Computed values

## cubic KCdF3 (space group Pm-3m)
r2SCAN results
remark: has imaginary modes; without LO-TO splitting
ω$_{max}$(Γ): 444 cm^-1

## tetragonal spinel Cu$_2$GeO$_4$
PBEsol+U results
remark: without LO-TO splitting
ω$_{max}$(Γ): 757 cm^-1

## tetragonal Zr$_2$Pd$_2$InSb (space group I-42d)
r2SCAN results
remark: without LO-TO splitting
ω$_{max}$(Γ): 207 cm^-1

## monoclinic Gd$_2$Ti$_4$O$_{11}$ (space group C2/c)
r2SCAN results
remark: without LO-TO splitting
ω$_{max}$(Γ): 826 cm^-1